Calculated properties

bare W(110), reaction MoO2Br2 → MoO2Br2* (between the inhibitors) at a full inhibitor layer of butanethiol (bound by BuSH → C4H9S* + ½ H2; 6.1 per nm²), less one molecule per cell,, 1.48 nm² cell by optB88-vdW//r²SCAN+rVV10 (remark: not checked against measurements; the adsorbed precursor is ionized, so this holds only at about one per cell; the inhibitors move aside, over an unknown barrier; the reference layer relaxed to a lower form; the top may be a constrained point on the way into the layer) → activation barrier (from the adsorbed state) 0.68 eV
hydroxylated monoclinic HfO2(-111), with 2.3 terminal OH and 2.3 bridging OH per nm², reaction [C6H6N]* + HfCl4 → Cl* + [C6H6N]HfCl3 at a full inhibitor layer of aniline (bound by aniline + OH* → C6H6N* + H2O; 4.6 per nm²), less one molecule per cell,, 1.31 nm² cell by r²SCAN+rVV10 (remark: not checked against measurements; from a constrained structure, not a true saddle; the top may be a constrained point on the way into the layer) → transition-state energy (relative to the separated reactants) -0.25 eV, activation barrier (from the adsorbed state) 0.43 eV
clean TiN(100), bis(ethylcyclopentadienyl)ruthenium adsorbed on a full inhibitor layer of p-toluidine (bound by toluidine → C7H8N* + ½ H2; 5.6 per nm²), less one molecule per cell,, 1.78 nm² supercell, gas pressure 10 Pa by transition-state theory on r²SCAN+rVV10 (remark: not checked against measurements; with estimated vibrations) → log10 of the equilibrium fractional coverage by the intact molecule, ignoring reactions (250 °C) -8.1
bare (0001) face of ruthenium, reaction HfCl4 → HfCl3* + Cl* at a full inhibitor layer of 1-octanethiol (bound by OctSH → C8H17S* + ½ H2; 5.7 per nm²), 1.57 nm² supercell, gas pressure 10 Pa by transition-state theory on optB88-vdW//r²SCAN+rVV10 (remark: not checked against measurements; from a constrained structure, not a true saddle; the final products' energy is unknown; the top may be a constrained point on the way into the layer; with estimated vibrations) → log10 of the net rate per site in s⁻¹, ignoring competing reactions (150 °C) -35.7, log10 of the net rate per site in s⁻¹, ignoring competing reactions (250 °C) -28.9, log10 of the net rate per site in s⁻¹, ignoring competing reactions (350 °C) -24.3
amorphous SiO2 with 4.1 OH per nm², HfCl4 adsorbed on a full inhibitor layer of benzoic acid (bound by PhCOOH + OH* → C7H5O2* + H2O; 3.4 per nm²), less one molecule per cell,, 1.45 nm² cell by transition-state theory on optB88-vdW//r²SCAN+rVV10 (remark: not checked against measurements; one patch of a glass that a learned potential made; the slab has a lower form; with estimated vibrations) → Arrhenius activation energy of molecular desorption (250 °C) 1.57 eV, log10 of the rate constant of molecular desorption in s⁻¹ (150 °C) -0.4, log10 of the rate constant of molecular desorption in s⁻¹ (250 °C) 3.2, log10 of the rate constant of molecular desorption in s⁻¹ (350 °C) 5.6
bare Cu(111), reaction HfCp2Me2 → Hf(C5H5)2Me* + Me* (HfCp2Me2 = bis(cyclopentadienyl)dimethylhafnium) at a full inhibitor layer of acetic acid (bound by AcOH → C2H3O2* + ½ H2; 6.7 per nm²), less one molecule per cell,, 1.48 nm² cell by r²SCAN+rVV10 (remark: an unconfirmed saddle; the inhibitors move aside, over an unknown barrier) → reacting Hf-C distance at the transition state 3.69 Å, reacting C-Cu distance at the transition state 2.12 Å